At the RPBE//rev-vdW-DF2 level, SiH4* → SiH3* + H* on Co/Si-terminated CoSi2(110) (remark: it probably has a faster way to split; no saddle, as the path falls straight to the products; a reactant or product has no intact minimum) shows an apparent barrier along the proposed path, referenced to the gas-phase reactant of 0.09 eV.
At the LAK on r2SCAN geometries level, MgZnO2 (Pmc21) with F replacing 6.25% of the O atoms, i.e. 2.6×10²¹ F atoms per cm³ (ordered alloy, periodic array of neutral dopants, site beside 2 Mg and 2 Zn, at the undoped r2SCAN lattice, site symmetry m, no spin-orbit coupling) (remark: not checked against measurements; another form is close in energy, and other methods may prefer it) shows a penetration of the Fermi level into the conduction band of the impurity-free host with as many electrons in a uniform positive background of 1.561 eV.
At the DFT (r2SCAN) level, Ge on In's site next to Si on In's site in bixbyite In2O3 [Ia-3] (charge +2, C1 symmetry, local vibrational mode: the highest of 5 found about its light atoms, mainly a stretch of O-Si) (remark: its lab check passed, but had no case like this) shows a harmonic frequency ω of 827 1/cm, a harmonic vibrational frequency with silicon-30 substituted for the defect's silicon-28 atom of 820 1/cm and a harmonic vibrational frequency with ¹⁸O substituted for ¹⁶O at an O site 1.67 Å from the defect Si atom of 797 1/cm.
At the r2SCAN molecular dynamics level, the recoil ejection of F from the surface of HF-modified H:Si0.5Ge0.5(100)-(2×1) (2.4 added HF/nm², originally one H per dimer atom) (single recoil event of 5.374 eV, outermost F knocked outward at 0° to the surface normal, 1 F-Si bond to the substrate, 1.22 nm² supercell at 0 K) (remark: may be off, as the trajectory didn't conserve energy well) shows a potential energy gain after 7.6 fs of 1.20 eV, a potential energy gain after 16.44 fs of 2.47 eV, a potential energy gain after 32.94 fs of 2.93 eV and a potential energy gain after 112.44 fs of 4.30 eV.
According to DFT (r2SCAN), the F_O–Y_Zr center in monoclinic ZrO2 (global-minimum configuration found for each charge state) (remark: not checked against measurements) has a relaxation volume in charge state 0 of 6.4 Å³, a dE_f/dε for biaxial strain in the (001) plane, tension positive, q = 0 of -92 meV/% and a strain coefficient of the formation energy for uniaxial stress along [100], tension positive, charge state q = 0 of -40 meV/%.
At the DFT (r2SCAN) level, Rh self-diffusion along the coincidence interface of Rh(111) with Si-terminated 3C-SiC(111) (4:3 lattice match, 30° rotation, strains of 0.7% and 0.7% in SiC) (remark: this method missed its lab check; an idealized interface; may depend on the cell's width) shows an energy required to form a Rh self-interstitial of 3.53 eV.
According to DD-r2SCAN + one-dimensional multiphonon theory with HSE06 coupling, interstitial W in monoclinic HfO2 [P21/c] (net spin 1 μB at charge +1 and 0 μB at charge 0) (remark: the spin is unsure; other routes probably dominate; such values missed their lab check badly, and real capture can be far faster) has an electron-capture cross section of the +1 charge state at 300 K, direct multiphonon process of 5.7e-16 cm².
According to DFT (r2SCAN), C on Si's site next to Ti on Si's site in β-Si3N4 [P63/m] (net spin 1 μB at charge -1 and 0 μB at charge -2, in a metastable form at charge -2) (remark: it has rearranged away from the named sites; a lower electronic state was found; one vibration describes it poorly; from an extrapolated curve; such barriers missed their lab check, and real ones can be far lower) has a classical hole trapping barrier from configuration-coordinate potential energy curves, defect charge -2 before capture of 1.66 eV.
According to HSE06 on r2SCAN geometries, an O atom (bonded to 1 Ga and 2 Zn at 1.82 to 1.94 Å) in non-crystalline Ga-Zn oxide of metal composition Ga:Zn = 1:2 (quenched, defect-free, sample ID 6) (remark: such values missed their lab check; a learned potential made the glass) has a nuclear quadrupole coupling constant C_Q of ¹⁷O of 4.86 MHz.
At the DFT (r2SCAN) level, an Ir_Si center in ZrSiO4 [I41/amd] (remark: this charge state isn't settled) shows a nearest-neighbour distance dNN of Ir (neighbour: O), charge -1 of 1.89 Å, a magnitude of the Ir displacement from its lattice site for defect charge -1 of 0.07 Å, a nearest-neighbour distance dNN of Ir (neighbour: O), charge -3 of 1.97 Å and a magnitude of the Ir displacement from its lattice site for defect charge -3 of 0.80 Å.
At the LAK on r2SCAN geometries level, an In atom (bonded to 5 O and 1 H; to 6 O without the defect; 1.84 Å from the defect) at an O vacancy with one H 2.7 Å away (charge -1; as H on metal; the missing O was bonded to 1 In and 3 Zn; the metals nearest to the vacant site are Zn at 1.6 Å, Zn at 1.8 Å, In at 2.0 Å, Zn at 2.2 Å and Zn at 3.1 Å) in amorphous In-Ga-Zn-O (In:Ga:Zn = 5:1:6) (remark: such values missed their lab check, which had only other elements; a learned potential made the glass; it may ionize in a larger cell; metals trap two of the electrons, and in HSE06 such forms are almost never as stable as charge +1) shows a quadrupole coupling constant C_Q of ¹¹⁵In of 115 MHz.
According to rev-vdW-DF2, substitutional Ir at the W site 5.1 Å below the Si-terminated (112) surface of tetragonal WSi2 has a vertical position of Ir above the clean surface's outermost atoms of -5.10 Å, a shift of Ir from its lattice site of 0.02 Å, a minimum Ir–Si interatomic distance of 2.63 Å, a minimum Ir–W interatomic distance of 3.16 Å, a net charge on iridium (Bader partitioning) of -1.12 e and a maximum host-atom displacement of 0.14 Å.
At the HSEsol level, the Mg_Al–Si_Al center in sapphire (Al2O3) (global-minimum configuration found for each charge state) (remark: its two charges lie on unlike sites or axes; not checked against measurements) shows a trap level Et − Ev (0/+1) of 0.29 eV, a pressure derivative of the (+1/0) level position above the valence-band maximum of -10 meV/GPa and a ∂(E_CBM − ε(+1/0))/∂P of 60 meV/GPa.
According to transition-state theory on rev-vdW-DF2//r2SCAN+rVV10, the etch step Br2(g) → Br (on 1 O) + Br (on 1 Ti) (Br2 breaking its Br-Br bond) on tetragonal SrTiO3(001) (clean, TiO2-terminated) (1.21 nm² surface cell) (remark: not checked against measurements; a lower path may exist) has a log10 of the gas-surface reaction rate per open site in s⁻¹ at 1 Torr and 600 °C, gas phase as the initial state of 3.7, a log10 of the rate coefficient in s⁻¹ for crossing the activation barrier from the adsorbed state, 25 °C of 7.4, a log10 of the rate coefficient in s⁻¹ for crossing the activation barrier from the adsorbed state, 250 °C of 9.4 and a log10 of the rate coefficient in s⁻¹ for crossing the activation barrier from the adsorbed state, 600 °C of 10.5.
According to DFT (r2SCAN), vacancy-assisted osmium migration in AlRu [Pm-3m] (substituting for Ru, as a complex with a vacant Ru site) (remark: not checked against measurements; activation energies built on it missed their lab check) has a barrier to long-range 3D migration of 2.48 eV and a highest saddle-point energy for solute jumps, relative to the most stable solute–vacancy pair of 2.48 eV.
According to DFT-PBEsol, the band of the bend of OH bonded to Ga and In (the lower in wavenumber of 2 such; one mode per cell) at the reacting site before the step O-H* + O-SiH3* → (O)2SiH2* + H2 (earlier: SiH3(NiPr2) binds at O-H and loses NiPr2 as HNiPr2) on amorphous InGaZnO4 with 6.9 OH per nm² (1.2 nm² cell) (remark: not checked against measurements; one small patch, and a learned potential made the glass; less sure, as it couples to atoms that were held; rough, from few k-points) has an infrared intensity per cell, sum of the two in-plane polarizations of 22 km/mol.